the (11-20) 180° domain wall in wurtzite Al0.917Lu0.083N (a-plane (armchair) inversion domain boundary, one random occupation of 240 lattice sites) was studied in r2SCAN+rVV10, where its average length of the bonds formed by Al within a ferroelectric domain equals 1.899 Å, its average length of the bonds formed by Lu within a ferroelectric domain equals 2.133 Å, its mean bond length d_av of Al in the domain-wall layer equals 1.892 Å and its mean bond length d_av of Lu in the domain-wall layer equals 2.158 Å.
Within hybrid DFT (HSE06), a Zn vacancy decorated with 2 H near the a-HfO2/a-InGaZn4O7 heterointerface (2.2 Å into the a-InGaZn4O7 from interface 1) (remark: one site in one model; a metastable level; the glass itself may hold the carrier; the passivant doesn't stay bonded at the defect; the defect moves or rebonds away from this site; includes a wider rearrangement of the stack; this method missed its lab check) is found to have a trap energy E_T − E_V for the +3/+2 transition, with respect to the a-InGaZn4O7 valence band of 1.54 eV.
Within HSE06-D3(BJ)//r2SCAN+rVV10, the etch step (*O)3SiBr + HCl(g) → (*O)2SiBrCl + *OH (HCl breaking the Si-O back bond) on hydroxylated (101) face of α-cristobalite (SiO2) bearing 4.9 Q³ silanols per nm² (1.63 nm² supercell) (remark: r2SCAN+rVV10 missed its lab check on barriers) is found to have a reaction barrier measured from the adsorbed initial state of 1.72 eV, an E_TS (relative to separated reactants) of 1.36 eV and a backward activation energy E_a,b of 0.43 eV.
Within PBEsol ΔSCF on r2SCAN+rVV10 geometries, an N atom (bonded to 2 C and Hf; accepting an H bond from O) of intact adsorbed Hf(NEtMe)4 on monoclinic HfO2(-111) hydroxylated to 2.3 bridged and 2.3 terminal OH groups/nm² (coverage 0.76 × 10¹⁴ cm⁻²) (remark: its lab check passed, but had no case like this) is found to have a binding energy E_b of the nitrogen 1s level with respect to the vacuum level of the surface without adsorbates (calibrated to one measured line) of 402.76 eV.
A surface Si atom (bonded to 3 Si, and to C of the adsorbate; 0.4 Å below the adsorbate-free surface's top heavy atom; one of 4 alike) beside intact adsorbed pyrrole on bare (100)-oriented silicon surface with asymmetric dimers in a primitive (2×2) pattern (coverage 0.85 × 10¹⁴ cm⁻²) was studied in r2SCAN ΔSCF on r2SCAN+rVV10 geometries, where its binding energy E_b of the silicon 2p3/2 level with respect to the vacuum level of the surface without adsorbates (calibrated to one measured line) equals 104.16 eV, its XPS chemical shift of Si 2p3/2 from the substrate component equals -0.09 eV, its Si 2p3/2 core-level shift excluding final-state screening, relative to the same line of the substrate equals -0.17 eV and its screening component of the substrate-referenced silicon 2p3/2 binding-energy shift equals 0.08 eV.
Within PBE0-D3(BJ)/SMD//B3LYP-D4, the aqueous cleavage of the Si-Si bond of SiF-Si under the dimer of a nine-atom cage cut from Si(100) and capped with H (a cluster model of silicon) by HF (1 M etchant, 3 more waters treated explicitly, associative channel) (remark: this method missed its lab check; the change with temperature is unreliable) is found to have a log10 of the per-bond transition state theory rate in s⁻¹ at 80 °C in 1 M etchant of -1.8.
non-polar orthorhombic (Pbcn) HfO2 with Cd on 9.38% of the cation sites and compensating vacancies on 4.69% of the O sites (stress-free, one quasi-random Hf29Cd3O61 cell) was studied in r2SCAN+rVV10 (remark: not checked against measurements), where its energy referenced to the polar Pca21 structure equals 161.1 meV per formula unit.
interstitial nitrogen in the Σ5 (210)[001] symmetrical tilt boundary of L1_2-ordered Al3Sc (segregant areal density 2.68 nm^-2) was studied in r2SCAN + Landauer transport (remark: this method missed its lab check on pure metals' clean boundaries; may not be converged), where its RA_doped − RA_clean equals 0.22 fΩ m², its RA equals 1.76 fΩ m², its mean electron reflection probability equals 50.3 % and its Landauer conductance per unit area equals 0.2863 ×10¹⁵ S/m².
molecular N2 at an interstitial site in a-In-Zn-O (In:Zn atomic ratio 1:1) (next to a cavity, relaxed structure at charge 0: N2 molecule bound to Zn through one N at 2.49 Å, other N not metal-bound, E_F at CBM, vs. N2(g)) was studied in DFT (r2SCAN) (remark: a learned potential made the glass; not checked against measurements; without dispersion; one site in one model), where its energy required to form the defect in charge state 0 equals 0.75 eV.
the reaction Ru(CH3C(O)CC(CH3)O)(acac)2* → Ru(acac)2* + CH3C(O)CC(CH3)O* on Al-terminated RuAl(100) (acac: acetylacetonate) was studied in harmonic transition-state theory on optB88-vdW//rev-vdW-DF2 (remark: the same calculation in rev-vdW-DF2 missed its lab check on barriers; close to its periodic image, so may depend on the cell's size), where its log10 k_fwd (s⁻¹) at 200 °C equals 4.7, its log10 k_fwd (s⁻¹) at 300 °C equals 6.5 and its log10 k_fwd (s⁻¹) at 400 °C equals 7.8.
Within HSE06 ΔSCF on r2SCAN+rVV10 geometries, an O atom (bonded to Cr; one of 2 alike) of gaseous dichlorodioxochromium (CrO2Cl2) (one molecule in free space) is found to have an O 1s core ionization energy (vacuum-level reference, calibrated using one measured peak) of 538.87 eV and an O 1s binding energy shift relative to O bonded to 2 H in gas-phase H2O of -1.03 eV.
A surface Zn atom (bonded to 3 O, and to Cl of the adsorbate; 1.6 Å below the adsorbate-free surface's top heavy atom) beside intact adsorbed TiCl4 on clean amorphous InGaZnO4 (coverage 0.86 × 10¹⁴ cm⁻²) was studied in r2SCAN+rVV10 (remark: one small patch, and a learned potential made the glass), where its shortest Zn–O bond length equals 1.93 Å, its largest bonded Zn–O distance equals 2.01 Å and its length of the Zn-Cl bond to the adsorbed species equals 2.27 Å.